| Crystal | Symmetry | Theory | Result |
|---|---|---|---|
| Ba4PdPt | C2/c | r²SCAN+rVV10 | resistivity–mean free path product along the worst axis 59.3 ×10⁻¹⁶ Ω m²; current spin polarization -4 % |
| tetragonal Ba2Pt | P4_2/mnm | r2SCAN | resistivity–mean free path product along the worst axis 57.6 ×10⁻¹⁶ Ω m² |
| Sc5Zn2Bi | I4/mcm | r2SCAN | resistivity–mean free path product along the worst axis 40.2 ×10⁻¹⁶ Ω m² |
| YAg6Zn6 | Immm | r2SCAN | resistivity–mean free path product along the worst axis 16.7 ×10⁻¹⁶ Ω m² |